Simulation summary

H-elimination step cyclo[C(CH₂CH₃)CH₂CH₂CH₂CH₂CH]* → cyclo[C(CH₂CH₃)CH₂CH₂CH₂CHCH]* + H* on an Mo(110) slab
functional: harmonic transition-state theory on rev-vdW-DF2
remark: this method missed its lab check on barriers
log10 kf(200 °C) in s⁻¹: 12.2
log10 kf(300 °C) in s⁻¹: 12.4
log10 kf(400 °C) in s⁻¹: 12.5
log10 of the reverse rate constant in s⁻¹ at 300 °C, per site at unit coverages: 6.6
log10 of the reactive uptake coefficient per gas-surface collision at T = 300 °C: 0.0

reaction Ru(Me-amd)2* + H* → Ru(Me-amd)* + HMe-amd* on Ru(10-11), HMe-amd: N,N'-dimethylacetamidine, Me-amd: N,N'-dimethylacetamidinate
functional: harmonic transition-state theory on r2SCAN+rVV10//rev-vdW-DF2
remark: the same calculation in rev-vdW-DF2 missed its lab check on barriers; the saddle is only one stage's, and another may be higher; DFT didn't follow the whole path
lg(kf/s⁻¹) at 200 °C, site-normalised, unit coverages: -12.7
lg(kf/s⁻¹) at 300 °C, site-normalised, unit coverages: -7.9
lg(kf/s⁻¹) at 400 °C, site-normalised, unit coverages: -4.5
log10 of the reverse rate constant in s⁻¹ at 300 °C, per site at unit coverages: -3.0